Calculated properties

Crystal  Symmetry  Theory  Heat of formation [eV/atom]
BaRh6SiSb3  P-6m2  r2SCAN meta-GGA  -0.64
K2Li2PdO4  C2/m  r2SCAN meta-GGA  -1.43
CaYMg2  Fm-3m  r2SCAN meta-GGA  -0.08
Zr4Ti3  P63/m  r2SCAN meta-GGA  0.05
Ti-Mn-Rh compound Ti5Mn4Rh  P4/mmm  r2SCAN meta-GGA  -0.30
Pd5As (palladium arsenide)  C2/m  r2SCAN meta-GGA  -0.27
Sr-Au-Sn compound Sr3Au2Sn4  C2/m  r2SCAN meta-GGA  -0.70
Rb2SrCaAs2 (rubidium strontium calcium arsenide)  P-4m2  r2SCAN+rVV10  -0.99
LaCuSnSeS2  Cmcm  r2SCAN meta-GGA  -1.16
TiI2Cl  Cmcm  r2SCAN+U+rVV10  -1.24
RbLiPbO3 (rubidium lithium lead oxide)  P21/m  r2SCAN meta-GGA  -1.47
Ba3Cr2O7  P-1  r2SCAN+U  -2.64
CuAs3O8  C2/m  r2SCAN meta-GGA  -1.08
Rh3GaB  P63/mmc  r2SCAN meta-GGA  -0.36
BaGd2CrO5  Immm  r2SCAN+U  -3.13
Fe-Ni-Rh compound Fe3NiRh12  P4/mmm  r2SCAN meta-GGA  -0.07